Computed values

| Crystal | Space group | Case | Theory | Remark | Result |
|---|---|---|---|---|---|
| GaN | - | In_Ga-V_N complex, +2 charge state, S = 1/2, symmetry close to Cs | DD-PBE0 on HSE06 geometries | - | total spin population on the Ga atoms 0.36 electrons; total spin population on the In atoms 0.24 electrons; total spin population on the N atoms 0.40 electrons |
| beta-Ga2O3 | - | Ge_Ga-Ti_Ga complex, +1 charge state, spin-1/2, at Ga sites with 4 and 6 O neighbors at average distances of 1.84 and 2.00 Å respectively, near-C1 symmetry | r2SCAN on HSE06 geometries | - | total spin population on the Ga atoms 0.03 electrons; total spin population on the Ge atoms 0.01 electrons; total spin population on the O atoms 0.08 electrons; total spin population on the Ti atoms 0.89 electrons |
| IGZO | P2/m, #10 | Ga-site Tc, Ga/Zn order: rows, defect charge: +1, electron spin S: 3/2, approx. point group: Cs | DD-PBE0 on HSE06 geometries | - | total spin population on the Ga atoms 0.04 electrons; total spin population on the In atoms 0.01 electrons; total spin population on the O atoms 0.60 electrons; total spin population on the Tc atoms 2.33 electrons; total spin population on the Zn atoms 0.02 electrons |
| monoclinic ZrO2 | - | Ga_Zr-Ta_Zr complex, spin-1/2 center with charge -1 and roughly C1 symmetry | DD-PBE0 on HSE06 geometries | - | total spin population on the Ga atoms 0.00 electrons; total spin population on the O atoms 0.25 electrons; total spin population on the Ta atoms 0.59 electrons; total spin population on the Zr atoms 0.15 electrons |
| α-quartz SiO2 | - | Ga_Si-S_O complex, spin-1/2 center with charge 0 and roughly C1 symmetry | r2SCAN on HSE06 geometries | - | total spin population on the Ga atoms -0.01 electrons; total spin population on the O atoms 0.20 electrons; total spin population on the S atoms 0.80 electrons; total spin population on the Si atoms 0.00 electrons |
| zinc-blende GaP | F-43m | Si on Ga's site next to a vacancy of P, charge +1, spin 1/2, about Cs symmetry | PBEsol on HSE06 geometries | this charge is never the stable one | total spin population on the Ga atoms 0.32 electrons; total spin population on the P atoms 0.35 electrons; total spin population on the Si atoms 0.33 electrons |
| ordered Hf0.5Zr0.5O2 | Pc, no. 7 | Ga_Hf-Ta_Hf complex, polar orthorhombic polymorph, (001) planes occupied alternately by hafnium and zirconium, defect with net charge +1, electron spin 1/2 and symmetry close to C1 | PBEsol on HSE06 geometries | a lower, rearranged state exists | total spin population on the Ga atoms -0.01 electrons; total spin population on the Hf atoms -0.01 electrons; total spin population on the O atoms 1.03 electrons; total spin population on the Ta atoms 0.00 electrons; total spin population on the Zr atoms -0.01 electrons |